Calculated properties

[HSE06-D3(BJ) on r2SCAN+rVV10 geometries] homobilayer of antiparallel GaSe-type InS in the AbbA CbbC configuration, sites labeled bottom to top, uppercase for anions and lowercase for cations (remark: not checked against measurements; sensitive to the layer spacing, which this method didn't relax): energy relative to AbbA BaaB stacking = -1.69 meV per unit cell
[LDA] bilayer of GaSe-type Ga2SSe (S-Ga-Ga-Se from the bottom) on GaS in AbbA AccA stacking, stacking notation starts at the bottom, capitals mark anions, common in-plane lattice imposed on the layers (remark: not checked against measurements): energy relative to AbbA BaaB stacking = 53.63 meV per unit cell, interlayer distance between facing atomic planes = 3.715 Å, Δφ (electrostatic potential in vacuum, above minus below) = 210.7 mV